DFT results

CaV₂Ga₄ [I4/mmm], (101) facet, 8.1 Å thick layer
functional: r2SCAN
specific surface energy: 1.46 J/m^2

Ir₆CoGa₅ [Immm], (001) facet, 6.4 Å thick layer
functional: MACE-MPA-0 (machine-learned potential)
specific surface energy: 1.38 J/m^2

TiGa2F8 [C2/m], (010) surface, 3.4 Å film
functional: r2SCAN
specific surface energy: 0.79 J/m^2

AgCuSn [I4/mmm], (100) facet, 4.1 Å thick layer
functional: r2SCAN
remark: doubtful: it includes the strain energy of another functional's geometry
specific surface energy: 0.80 J/m^2

W₆Ag [R-3], (11-20) facet, 11.9 Å thick layer
functional: r2SCAN
specific surface energy: 4.11 J/m^2

Mn₃Ge [Pm-3m], (311) facet, 5.4 Å thick layer
functional: optPBE-vdW
remark: doubtful: it includes the strain energy of another functional's geometry
specific surface energy: 1.94 J/m^2

BaIn4Ge2 [P42/mnm], (001) surface, 8.9 Å film
functional: HSE06
remark: doubtful: it includes the strain energy of another functional's geometry
specific surface energy: 0.44 J/m^2

InAl₅As₆ [C2], (100) facet, 18.3 Å thick layer
functional: PET-OMAD-S (machine-learned potential)
specific surface energy: 0.77 J/m^2

Ti₂Nb₂CN₃ [P4mm], (110) facet, 6.5 Å thick layer
functional: r2SCAN
specific surface energy: 1.42 J/m^2

La₃Bi₂S [P-3m1], (11-20) facet, 6.7 Å thick layer
functional: PBEsol
specific surface energy: 0.95 J/m^2

AgZn2GaS4 [I-42m], (100) surface, 13.7 Å film
functional: PET-MAD-S 1.6 (machine-learned potential)
specific surface energy: 0.77 J/m^2

Cd2SeTe [P4/nmm], (100) surface, 4.2 Å film
functional: r2SCAN
specific surface energy: 0.30 J/m^2

Hf₂NiC [Cmcm], (110) facet, 6.5 Å thick layer
functional: MACE-MPA-0 (machine-learned potential)
specific surface energy: 2.26 J/m^2

Co2AgAl [P-6m2], (11-20) surface, 4.0 Å film
functional: HSE06
remark: doubtful: it includes the strain energy of another functional's geometry
specific surface energy: 1.33 J/m^2

NbRu₅Si₄ [P4/mmm], (110) facet, 4.1 Å thick layer
functional: HSE06
remark: doubtful: it includes the strain energy of another functional's geometry
specific surface energy: 2.28 J/m^2

Sc₆C₂Bi₃ [I4/mmm], (101) facet, 8.7 Å thick layer
functional: HSE06
remark: doubtful: it includes the strain energy of another functional's geometry
specific surface energy: 0.96 J/m^2

In₂GaNSb₂ [P3m1], (11-20) facet, 8.2 Å thick layer
functional: r2SCAN+D3(BJ)+SOC
remark: doubtful: it includes the strain energy of another functional's geometry
specific surface energy: 0.32 J/m^2

Sn₂GeSiO₈ [Imm2], (100) facet, 9.7 Å thick layer
functional: rigid-ion Morse (force field)
specific surface energy: 1.53 J/m^2

trinickel aluminide [Pmmn], (100) facet, 8.1 Å thick layer
functional: PET-OMat-S (machine-learned potential)
specific surface energy: 1.86 J/m^2

Ti4Al3 [P63/m], (0001) surface, 11.2 Å film
functional: SG4
remark: doubtful: it includes the strain energy of another functional's geometry
specific surface energy: 1.99 J/m^2

scheelite-type scandium orthovanadate, (101) facet, 4.4 Å thick layer
functional: HISS
remark: doubtful: it includes the strain energy of another functional's geometry
specific surface energy: 0.48 J/m^2

PdGa3 [Cmcm], (100) surface, 8.5 Å film
functional: PET-MAD-S 1.6 (machine-learned potential)
specific surface energy: 0.93 J/m^2

BaAgGa3 [I4mm], (100) surface, 6.7 Å film
functional: PET-OMat-S (machine-learned potential)
specific surface energy: 0.57 J/m^2

Mg₂Sn₂GeO₈ [C2/m], (100) facet, 5.0 Å thick layer
functional: r2SCAN
specific surface energy: 0.67 J/m^2

CsYSnCl₆ [P312], (11-20) facet, 7.2 Å thick layer
functional: PBEsol
specific surface energy: 0.15 J/m^2

CaPtGa₂ [Cmcm], (001) facet, 3.5 Å thick layer
functional: r2SCAN
specific surface energy: 1.15 J/m^2

In₂Ga₂AlAs₅ [I-4m2], (100) facet, 4.1 Å thick layer
functional: r2SCAN
specific surface energy: 0.54 J/m^2

orthorhombic perovskite scandium chromite, (001) facet, 7.5 Å thick layer
functional: PBEsol
remark: not the ground state
specific surface energy: 1.74 J/m^2

In3Ga2PAs4 [Cm], (010) surface, 4.2 Å film
functional: SevenNet-l3i5 (machine-learned potential)
specific surface energy: 0.42 J/m^2

NaZrS2 [R-3m], (11-20) surface, 9.1 Å film
functional: PBEsol
specific surface energy: 0.77 J/m^2

Pt₃Ni [R-3m], (11-20) facet, 6.8 Å thick layer
functional: r2SCAN
specific surface energy: 2.20 J/m^2

AuSn₄Sb₂ [C2/m], (100) facet, 11.9 Å thick layer
functional: r2SCAN
specific surface energy: 0.37 J/m^2